Simulation summary

When H interstitial in an amorphous In-W mixed oxide (In:W = 5:1 by moles of metal) (model 3 (165 atoms/cell)) is calculated with HISS + transition-state theory with r2SCAN prefactors (remark: a learned potential made the glass; the activation energy is too high, to judge by measurements on In-Ga-Zn oxides), the activation energy of the defect's diffusivity (charge +1, 100 to 400 °C) is 1.21 eV and the log10 of the diffusivity's Arrhenius prefactor in cm²/s (charge +1, 100 to 400 °C) is -1.7. We ran DD-PBE0 + transition-state theory with r2SCAN prefactors on H interstitial in an amorphous In-Hf mixed oxide (In:Hf = 5:1 by moles of metal) (mean over samples) (remark: a learned potential made the glass; the activation energy is too high, to judge by measurements on In-Ga-Zn oxides) and found that its activation energy of the defect's diffusivity (charge +1, 100 to 400 °C) is 1.25 eV.